CH₃CHCH adsorbate on Ru(101̄5) / optB88-vdW//rev-vdW-DF2 (remark: the same calculation in rev-vdW-DF2 missed its lab check) / formation energy (against CH4(g) and H2(g)) 1.82 eV
Cl on O's site in amorphous InGaZnO4 of low density (5.53 g/cm³), at an O site originally bonded to Ga at 1.81 Å, Ga at 1.90 Å, In at 2.14 Å, Fermi level at the conduction band minimum, against ½Cl2 and ½O2 / HISS (remark: a learned potential made the glass; not checked against measurements; one site in one model) / formation energy (charge +1) 1.99 eV
atomic Mo adsorbed on Mo(321) / rev-vdW-DF2 (remark: this method missed its lab check) / formation energy (against Mo(s)) 0.53 eV
NH₂ on Rh(111) with 6.0 preadsorbed N atoms per nm², in-plane cell area 1.01 nm² / optB88-vdW//rev-vdW-DF2 (remark: the same calculation in rev-vdW-DF2 missed its lab check on clean surfaces; the layer has a lower arrangement that the search missed) / formation energy (against NH3(g) and H2(g)) -0.32 eV / change in adsorption energy from the clean surface (positive if weaker) 0.16 eV
CH₃N(CH)N adsorbate on Pt(111) / RPBE//rev-vdW-DF2 (remark: the same calculation in rev-vdW-DF2 missed its lab check) / formation energy (against CH4(g), NH3(g) and H2(g)) 4.99 eV
self-trapped hole center in the peroxide configuration (q = +2) in amorphous In-Ga-Zn oxide (1:1:2 cation ratio), localized within a few Å of an O site at the valence band maximum, originally coordinated by two Zn (1.82, 1.91 Å) and one In (2.14 Å), Fermi level at the CBM, referenced to the pristine film / r2SCAN meta-GGA (remark: a learned potential made the glass; not checked against measurements, and a related check on crystals missed; one site in one model; the holes would rather be in the valence band) / formation energy (charge +2) 3.15 eV
SiF₃ adsorbate on Ir(111) / RPBE//rev-vdW-DF2 (remark: the same calculation in rev-vdW-DF2 missed its lab check) / formation energy (against HF(g), SiH4(g) and H2(g)) -4.23 eV
one added water molecule (whole or as two hydroxyls) in amorphous In-Zn oxide (In:Zn = 5:1), at a site beside a void where it rests at charge 0 as two hydroxyls, with O bonded to In at 2.12 Å, In at 2.12 Å, In at 2.19 Å, and O bonded to Zn at 2.13 Å, Zn at 2.15 Å, In at 2.16 Å, Fermi level at the conduction band minimum, against water vapour / DD-PBE0 (remark: a learned potential made the glass; not checked against measurements, and a related check on crystals missed; without dispersion; one site in one model) / formation energy (charge 0) -1.54 eV
CH₃CHCH on the Sc/Si-terminated ScSi(010) surface (c < a < b setting) / rev-vdW-DF2 (remark: this method missed its lab check; the program warned about an electronic state) / formation energy (against CH4(g) and H2(g)) 2.40 eV
CH₃C(CH₂)NCHC on δ-Ni₂Si(100), Ni-terminated, in the b < a < c axis setting / r²SCAN+rVV10//rev-vdW-DF2 (remark: the same calculation in rev-vdW-DF2 missed its lab check; the surface itself rearranges) / formation energy (against CH4(g), NH3(g) and H2(g)) 6.16 eV
interstitial molecular O₂ in amorphous indium zinc oxide (In:Zn = 1:3), at a site beside a void where it rests at charge -1 as a superoxide ion, with O bonded to Zn at 2.15 Å, Zn at 2.31 Å, and O bonded to Zn at 2.06 Å, Zn at 2.21 Å, Fermi level at the conduction band minimum, against O2 gas / HSE06 hybrid DFT (remark: a learned potential made the glass; not checked against measurements, and a related check on crystals missed; without dispersion; one site in one model) / formation energy (charge -1) 0.63 eV / formation energy (charge -2) 0.33 eV
Ti(CH3CH(CH3)O)3 adsorbed on Si/Ti-terminated Ti5Si3(0001) / rev-vdW-DF2 (remark: this method missed its lab check; the program warned about an electronic state) / formation energy (against Ti(s), CH4(g), H2O(g) and H2(g)) -0.45 eV
CoCp adsorbed on Si-terminated CoSi2(111) / optB88-vdW//rev-vdW-DF2 (remark: the same calculation in rev-vdW-DF2 missed its lab check) / formation energy (against Co(s), CH4(g) and H2(g)) 4.16 eV
O vacancy near the interface of SiO₂ on the polar faces of GaN, 0.7 Å into the amorphous SiO2 from interface 1, the Ga face, (0001), of GaN against SiO2, at a site bonded to 2 Ga + 1 Si, Fermi level at the VBM of GaN, against O2 molecules / HISS (remark: one site in one model; includes a wider rearrangement of the stack; not checked against measurements) / formation energy (charge -2) 13.18 eV